Li3Fe5O8 (lithium iron oxide) in P1 / r2SCAN+U / calculated band gap 1.45 eV
CsP2 (cesium phosphide) in R-3m / r2SCAN meta-GGA / calculated band gap 0.00 eV
KNa5O3 (potassium sodium oxide) in P-3m1 / r2SCAN meta-GGA / calculated band gap 2.36 eV
AgVF6 (silver vanadium fluoride) in P312 / r2SCAN+U / calculated band gap 1.12 eV
Li3BeO(PO4) in Pna21 / DD-r2SCANH / calculated band gap 9.88 eV
HoCu3Fe4O12 (holmium copper iron oxide) in Im-3 / r2SCAN+U (remark: 4f levels left out) / calculated band gap 0.96 eV
SrBe3O4 (strontium beryllium oxide) in P-62c / an optimally tuned hybrid with spin-orbit coupling / calculated band gap 7.18 eV
RbVO2 (rubidium vanadium oxide) in I-42d / r2SCAN meta-GGA / calculated band gap 0.00 eV
As4O2S3 in P21/m / r2SCAN+D4 / calculated band gap 2.21 eV
Al4AsP3 in Pm / HSEsol / calculated band gap 2.36 eV
Rb3Bi intermetallic in P63/m / HSE06 hybrid DFT / calculated band gap 0.00 eV
HP-bismuth oxide in P31c / HSE06 hybrid DFT / calculated band gap 2.60 eV [experimental value: Bi2O3 (phase not stated): band gap 2.8 eV (300 K, direct)]
Lu10Mn12AlC18 (lutetium manganese aluminum carbide) in I-43m / r2SCAN meta-GGA / calculated band gap 0.00 eV
PBr4Cl5 in P1 / r2SCAN+D4 / calculated band gap 2.26 eV
NaMn2FeO6 (sodium manganese iron oxide) in Pmc21 / HSE06 hybrid DFT / calculated band gap 2.68 eV
RbBrCl2 in R-3m / r2SCAN meta-GGA / calculated band gap 2.60 eV